Calculated properties

Formula, Symmetry, Case, Theory, Remark, Result
CdCuGaS3, Cm, -, r2SCAN, -, rms atomic displacement of copper per Cartesian direction at 0 K 0.054 Å; rms atomic displacement of cadmium per Cartesian direction at 0 K 0.045 Å; rms atomic displacement of gallium per Cartesian direction at 0 K 0.044 Å; rms atomic displacement of sulfur per Cartesian direction at 0 K 0.051 Å
B4BaBi2O10, P2_1/c, "Bi-site vanadium, 4e site (0.27, 0.65, 0.63)", r2SCAN with HSE06 band edges, -, no-phonon line energy for electron trapping by the defect in charge state +1 2.50 eV
O7ScSi2Y, C2, -, r2SCAN, -, rms atomic displacement of yttrium per Cartesian direction at 0 K 0.036 Å; rms atomic displacement of scandium per Cartesian direction at 0 K 0.040 Å; rms atomic displacement of silicon per Cartesian direction at 0 K 0.040 Å; rms atomic displacement of oxygen per Cartesian direction at 0 K 0.056 Å
Ba3LaO9Ti2, P-3m1, -, HSE06, -, max. abs. magnetic moment per O atom (within atomic spheres) 0.59 μB
Ga2MnTi6, P-62m, -, r2SCAN, -, Curie–Weiss θ -51 K
Br8InNpPb2, P2/m, -, r2SCAN+rVV10, -, magnetic moment at the Np site 3.75 μB
Pt2Sr5Zn5, C2/m, -, r2SCAN, -, electric field gradient (EFG) V_zz at platinum nuclei 17.5 ×10²¹ V/m²; asymmetry parameter of the electric field gradient at Pt 0.18
BGa7N8, Cm, "Ga-site Mg, 4b site (0.34, 0.24, 0.17), under growth conditions most favorable to the defect", r2SCAN with HSE06 band edges, -, midgap formation energy 0.63 eV
IrNi4Rh3, C2/m, -, r2SCAN, -, electric field gradient (EFG) V_zz at iridium nuclei 0.46 ×10²¹ V/m²; asymmetry parameter of the electric field gradient at Ir 0.57; Ir quadrupolar coupling magnitude 9.04 MHz; max. NQR freq. (Ir) 4.76 MHz
Al5CaIr, P4/mmm, -, r2SCAN, -, asymmetry parameter of the electric field gradient at Ca 0.00; Ca quadrupolar coupling magnitude 0.044 MHz; max. NQR freq. (Ca) 0.010 MHz; electric field gradient (EFG) V_zz at iridium nuclei 4.45 ×10²¹ V/m²; asymmetry parameter of the electric field gradient at Ir 0.00; Ir quadrupolar coupling magnitude 87.7 MHz
CrLaMnO8Sr3, Amm2, -, r2SCAN + spin-orbit coupling, -, Mn orbital magnetic moment (spin quantization axis along c) -0.012 μB; Mn orbital moment for magnetization along the b axis -0.012 μB
rhombohedral Bi2Te3(0001) on a hexagonal WSe2(0001) substrate, -, -, r2SCAN+rVV10 with HSE06 band edges, -, valence band discontinuity ΔE_v (positive if higher in Bi2Te3) -0.17 eV; conduction band discontinuity ΔE_c (positive if higher in Bi2Te3) -1.48 eV
Co2MnO6, C2/m, -, r2SCAN+U+rVV10, -, distance between the nearest cobalt and oxygen atoms 1.86 Å; distance between the nearest manganese and oxygen atoms 1.89 Å
barium metaniobate (BaNb2O6), Pbam, Nb interstitial, r2SCAN with HSE06 band edges, further charges may be stable, "spectral width of the emission at T = 300 K (h⁺ capture, initial q = +3) 0.60 eV"
AuBa6P, P-31c, -, r2SCAN, -, asymmetry parameter of the electric field gradient at Ba 0.20; electric field gradient (EFG) V_zz at gold nuclei -1.33 ×10²¹ V/m²; asymmetry parameter of the electric field gradient at Au 0.00
BaMgPt, P4/nmm, -, r2SCAN, -, electric field gradient (EFG) V_zz at platinum nuclei -12.4 ×10²¹ V/m²; asymmetry parameter of the electric field gradient at Pt 0.00
tetragonal BiOF(001) on a rhombohedral Bi2GeTe4(0001) substrate, -, -, r2SCAN+rVV10 with HSE06 band edges, this method missed its lab check, conduction band discontinuity ΔE_c (positive if higher in BiOF) 1.73 eV
Cl9Fe2K3, P-3m1, -, r2SCAN + spin-orbit coupling, -, E_MAE 0.048 meV per magnetic atom
hexagonal AlN(10-10) with a hexagonal InN(10-10) overlayer, -, -, r2SCAN+rVV10, -, dipole-induced energy shift at the interface 0.27 eV
In2Se3-oct/GeBi2Te4 heterobilayer, -, -, HSE06 with a spin-orbit shift, "unreliable, as it has next to no gap", calculated E_g(GeBi2Te4) 0.532 eV; calculated E_g(In2Se3-oct) 1.504 eV
"Ga0.875Al0.125N/Al0.75In0.25N interface, (0001) orientation, at the in-plane lattice constant of GaN", -, -, HSE06 + spin-orbit coupling, the electron barrier from the first layer into the second missed its lab check, conduction band discontinuity ΔE_c (positive if higher in Al0.75In0.25N) -0.111 eV
AgAuPt, C2/m, 197Au nuclear gamma resonance (NGR) spectrum, r2SCAN, -, QS(Au) 0.28 mm/s; electric field gradient (EFG) V_zz at gold nuclei 2.52 ×10²¹ V/m²; asymmetry parameter of the electric field gradient at Au 0.44
amorphous Fe61B24Zr15, -, -, r2SCAN, a learned potential made the glass; the density missed its lab check, mean coordination by solid-angle shells 11.840; mean bond length by solid-angle shells 2.55 Å
FeP4Ru6, P-6m2, -, r2SCAN + spin-orbit coupling, -, Fe orbital magnetic moment (spin quantization axis along c) 0.047 μB; orbital magnetic moment of iron with spins along the a axis 0.068 μB